Computed values

According to r2SCAN-D4//ωB97X-D3(BJ), W(CO)<sub>5</sub> + NH<sub>3</sub> → WH(NH<sub>2</sub>)(CO)<sub>5</sub> (gas phase, oxidative addition) (remark: the same calculation in ωB97M-V missed its lab check on transition metals' reaction enthalpies) has a reaction enthalpy ΔH<sub>r</sub> (298 K) of 16.7 kJ mol⁻¹.
At the r2SCAN-D4//PBE0-D3(BJ) level, the gas-phase reaction GeH3(tBu) → GeH2 + isobutane (remark: not checked against measurements) shows a ΔrH(298 K) of 144.0 kJ mol⁻¹.
At the CCSD(T)//ωB97X-D3(BJ) level, the protolytic elimination of HCl from CuCl + HI to form CuI in the gas phase (remark: the same calculation in ωB97M-V missed its lab check on transition metals' reaction enthalpies) shows a reaction enthalpy ΔH<sub>r</sub> (298 K) of -42.4 kJ mol⁻¹.
At the PBE0-D3(BJ)//ωB97X-D3(BJ) level, the gas-phase reaction MoOCl4 + SiF(OH)(OSiH3)2 → Mo(OSiF(OSiH3)2)(OH)Cl4 (second reactant: a molecular model of a silanol beside a fluoride; surface modeled: silica) (remark: not checked against measurements) shows a reaction enthalpy ΔH<sub>r</sub> (298 K) of 33.7 kJ mol⁻¹.
According to ωB97M(2)//PBE0-D3(BJ), the gas-phase reaction BBr3 + NH3 → BBr2(NH2) + HBr (remark: not checked against measurements) has a ΔrH(298 K) of -65.6 kJ mol⁻¹.
At the r2SCAN-D4//PBE0-D3(BJ) level, the gas-phase reaction SiMe2(NMe2)2 + H2O → SiMe(NMe2)2(OH) + CH4 shows a ΔrH(298 K) of -118.6 kJ mol⁻¹.
According to CCSD(T)//ωB97X-D3(BJ), the vapor-phase ligand metathesis of SiCl(CH<sub>3</sub>)<sub>3</sub> with Zn(C<sub>2</sub>H<sub>5</sub>)<sub>2</sub> giving Si(CH<sub>2</sub>CH<sub>3</sub>)(CH<sub>3</sub>)<sub>3</sub> and Zn(C<sub>2</sub>H<sub>5</sub>)Cl (remark: not checked against measurements) has a reaction enthalpy ΔH<sub>r</sub> (298 K) of -52.6 kJ mol⁻¹.
At the ωB97M-V//PBE0-D3(BJ) level, the gas-phase reaction GaMe3 + H2S → GaMe2(SH) + CH4 (remark: not checked against measurements) shows a ΔrH(298 K) of -112.6 kJ mol⁻¹, a free energy change ΔG for the reaction at 298 K, 1 bar of -110 kJ mol⁻¹, a free energy change ΔG for the reaction at 500 K, 1 bar of -109 kJ mol⁻¹ and a free energy change ΔG for the reaction at 700 K, 1 bar of -108 kJ mol⁻¹.
At the r2SCAN-D4//PBE0-D3(BJ) level, the gas-phase reaction Zr(MeCp)2Me(OMe) + HF → Zr(MeCp)2F(OMe) + CH4 (remark: not checked against measurements) shows a ΔrH(298 K) of -219.4 kJ mol⁻¹.
At the r2SCAN-D4//PBE0-D3(BJ) level, the gas-phase reaction BMe2(OMe) → BHMe2 + HCHO (remark: not checked against measurements) shows a ΔrH(298 K) of 237.2 kJ mol⁻¹.
According to PW6B95-D3(BJ)//ωB97X-D3(BJ), the oxidative addition reaction RhCl(PF3)2 + H2O → RhH(OH)Cl(PF3)2 in the gas phase (remark: the same calculation in ωB97M-V missed its lab check on transition metals' reaction enthalpies; a species has a lower, rearranged form) has a reaction enthalpy ΔH<sub>r</sub> (298 K) of 30.3 kJ mol⁻¹.
At the r2SCAN+rVV10//PBE0-D3(BJ) level, the gas-phase reaction TiBr3 → TiBr2 + Br (remark: not checked against measurements) shows a heat of reaction, ΔH, at 298 K of 388.4 kJ mol⁻¹.
At the optB88-vdW//PBE0-D3(BJ) level, the gas-phase reaction Zr(CH3O)(MeCp)2(CH3) → Zr(CH3O)(MeCp)2 + CH3 (remark: not checked against measurements) shows a heat of reaction, ΔH, at 298 K of 246.7 kJ mol⁻¹.
According to PW6B95-D3(BJ)//ωB97X-D3(BJ), the gas-phase reaction MoCl5 + Si(OSiH3)3 → MoCl4 + SiCl(OSiH3)3 (second reactant: a molecular model of an E′ centre, which is a threefold Si with an unpaired electron; surface modeled: silica) (remark: not checked against measurements) has a reaction enthalpy ΔH<sub>r</sub> (298 K) of -315.2 kJ mol⁻¹.
According to ωB97M(2)//PBE0-D3(BJ), the gas-phase reaction AlBrI2 → AlBrI + I (remark: not checked against measurements) has a heat of reaction, ΔH, at 298 K of 326.8 kJ mol⁻¹.
At the ωB97M-V//PBE0-D3(BJ) level, the gas-phase reaction BCl2(StBu) → BCl2(SH) + Me2C=CH2 (remark: not checked against measurements) shows a ΔrH(298 K) of 75.9 kJ mol⁻¹, a free energy change ΔG for the reaction at 298 K, 1 bar of 21 kJ mol⁻¹, a free energy change ΔG for the reaction at 500 K, 1 bar of -18 kJ mol⁻¹ and a free energy change ΔG for the reaction at 700 K, 1 bar of -57 kJ mol⁻¹.
According to CCSD(T)//PBE0-D3(BJ), the gas-phase reaction WBr5 → WBr4 + Br (remark: not checked against measurements; spin-orbit coupling is treated only roughly) has a heat of reaction, ΔH, at 298 K of 193.2 kJ mol⁻¹.
According to r2SCAN-D4//ωB97X-D3(BJ), the homogeneous gas reaction MoO<sub>2</sub>F<sub>2</sub> + SiH<sub>4</sub> → MoO(SiH<sub>3</sub>)(OH)F<sub>2</sub> (addition route) (remark: not checked against measurements) has a reaction enthalpy ΔH<sub>r</sub> (298 K) of 49.2 kJ mol⁻¹.
According to ωB97M-V//ωB97X-D3(BJ), the gas-phase reaction Hf(CH3O)(MeCp)2(CH3) + C6H5OH → Hf(OC6H5)(CH3O)(MeCp)2 + CH4 (second reactant: a molecular model of a phenolic hydroxyl; surface modeled: an oxidised carbon mask, or a resist) (remark: not checked against measurements) has a reaction enthalpy ΔH<sub>r</sub> (298 K) of -177.0 kJ mol⁻¹, a ΔG<sub>r</sub> at 1 bar and 100 °C of -159.8 kJ mol⁻¹, a ΔG<sub>r</sub> at 1 bar and 200 °C of -153.8 kJ mol⁻¹, a ΔG<sub>r</sub> at 1 bar and 300 °C of -147.5 kJ mol⁻¹ and a ΔG<sub>r</sub> at 1 bar and 400 °C of -140.9 kJ mol⁻¹.
At the PW6B95-D3(BJ)//ωB97X-D3(BJ) level, the gas-phase protolysis Ni(CH2CHCH2)Cp + N2H4 → Ni(CH2CHCH2)(NH2NH) + CpH (remark: the same calculation in ωB97M-V missed its lab check on transition metals' reaction enthalpies) shows a reaction enthalpy ΔH<sub>r</sub> (298 K) of 83.5 kJ mol⁻¹.
At the PW6B95-D3(BJ)//ωB97X-D3(BJ) level, the gas-phase reaction Hf(CH3O)(MeCp)2(CH3) + cyclo[NHSiH2NHSiH2] → Hf(NHSiH2NHSiH2CH3)(CH3O)(MeCp)2 (second reactant: a molecular model of a silazane ring of two Si; surface modeled: silicon nitride) (remark: not checked against measurements; a structure keeps a stray imaginary mode) shows a reaction enthalpy ΔH<sub>r</sub> (298 K) of -138.0 kJ mol⁻¹.
According to r2SCAN-D4//ωB97X-D3(BJ), the gas-phase protolysis MoH2Cp2 + HI → MoH2CpI + CpH (remark: the same calculation in ωB97M-V missed its lab check on transition metals' reaction enthalpies) has a reaction enthalpy ΔH<sub>r</sub> (298 K) of 122.1 kJ mol⁻¹.
According to ωB97M(2)//PBE0-D3(BJ), the gas-phase reaction Zr(NEt2)4 + HF → ZrF(NEt2)3 + HNEt2 (remark: not checked against measurements) has a ΔrH(298 K) of -128.6 kJ mol⁻¹.
At the PBE0-D3(BJ) level, the gas-phase reaction SiMe3(NMe2) + HF → SiMe3F + HNMe2 (remark: not checked against measurements) shows a ΔrH(298 K) of -90.4 kJ mol⁻¹ and an entropy of reaction at 298 K and 1 bar of 19 J/(mol K).
According to PBE0-D3(BJ)//ωB97X-D3(BJ), the gas-phase reaction Hf(MeCp)2(CH3)2 + Si(OH)(NH2)3 → Hf(OSi(NH2)3)(MeCp)(CH3)2 + MeCpH (second reactant: a molecular model of a silanol on nitride; surface modeled: silicon nitride; MeCpH: 1-methylcyclopentadiene) (remark: not checked against measurements) has a reaction enthalpy ΔH<sub>r</sub> (298 K) of -5.3 kJ mol⁻¹.
According to ωB97M-V//PBE0-D3(BJ), the gas-phase reaction BiMe3 + NH3 → BiMe2(NH2) + CH4 (remark: not checked against measurements) has a ΔrH(298 K) of -9.9 kJ mol⁻¹, a free energy change ΔG for the reaction at 298 K, 1 bar of -12 kJ mol⁻¹, a free energy change ΔG for the reaction at 500 K, 1 bar of -13 kJ mol⁻¹ and a free energy change ΔG for the reaction at 700 K, 1 bar of -14 kJ mol⁻¹.
According to r2SCAN-D4//PBE0-D3(BJ), the gas-phase reaction SiF3(OtBu) → SiF3(OH) + Me2C=CH2 (remark: not checked against measurements) has a ΔrH(298 K) of 68.0 kJ mol⁻¹.
At the PW6B95-D3(BJ)//ωB97X-D3(BJ) level, the homogeneous gas reaction MoO<sub>2</sub>I<sub>2</sub> + NH<sub>3</sub> → MoO(NH<sub>2</sub>)(OH)I<sub>2</sub> (addition route) (remark: not checked against measurements) shows a reaction enthalpy ΔH<sub>r</sub> (298 K) of 21.9 kJ mol⁻¹.
According to CCSD(T)//PBE0-D3(BJ), the gas-phase reaction AlCl2(OEt) → AlCl2(OH) + C2H4 (remark: not checked against measurements) has a ΔrH(298 K) of 47.8 kJ mol⁻¹.
According to r2SCAN+rVV10//PBE0-D3(BJ), the gas-phase reaction Al(hfac)Cl2 → Al(hfac)Cl + Cl (hfac: hexafluoroacetylacetonate) (remark: not checked against measurements) has a heat of reaction, ΔH, at 298 K of 437.7 kJ mol⁻¹.
At the CCSD(T)//PBE0-D3(BJ) level, the gas-phase reaction GeMe3(NEt2) → GeHMe3 + EtN=CHMe (remark: not checked against measurements) shows a ΔrH(298 K) of 81.8 kJ mol⁻¹.
At the ωB97M-V//PBE0-D3(BJ) level, the gas-phase reaction Ge(OtBu)2 → Ge(OH)(OtBu) + Me2C=CH2 (remark: not checked against measurements) shows a ΔrH(298 K) of 55.6 kJ mol⁻¹, a free energy change ΔG for the reaction at 298 K, 1 bar of 0.0 kJ mol⁻¹, a free energy change ΔG for the reaction at 500 K, 1 bar of -40 kJ mol⁻¹ and a free energy change ΔG for the reaction at 700 K, 1 bar of -79 kJ mol⁻¹.